HSE06 on r2SCAN geometries run on amorphous InGaZnO4, In atom (neighbours O at 2.10, 2.11, 2.14 and 2.14 Å; nearest metal In at 2.93 Å; 1.91 Å from the defect) at an O vacancy (charge +1; the missing O was bonded to 2 In and 1 Zn; nearest metals In at 1.9 Å, In at 1.9 Å, Zn at 2.9 Å, Zn at 3.4 Å and Ga at 3.6 Å) (remark: not checked against measurements; a learned potential made the glass; this method's Ga and In couplings were 30 to 70% too small in two measured radicals; the isotropic part lacks core polarization; this form is never the stable one in HSE06) finished: isotropic ¹¹⁵In hyperfine coupling = 1199 MHz, principal ¹¹⁵In hyperfine value (smallest in size) = 1106 MHz, principal ¹¹⁵In hyperfine value (middle in size) = 1109 MHz, principal ¹¹⁵In hyperfine value (largest in size) = 1382 MHz